[HISS] rhombohedral indium gallium aluminum oxide (InGaAl2O6) (R-3): calculated direct band gap = 6.322 eV
[SevenNet-0 (machine-learned potential)] tetragonal iron zinc germanide (Fe6ZnGe) (P4/mmm), -0.8% biaxial strain parallel to (001) (remark: without LO-TO splitting): maximum zone-center phonon frequency (no LO-TO splitting) = 227 cm-1
[HSE06] rhombohedral Ti2Ge5C7 (R3m): heat of formation = 0.22 eV per atom
[PET-OMAD-S (machine-learned potential)] monoclinic Ge3SiO8 (P2/m): B_0 = 237 GPa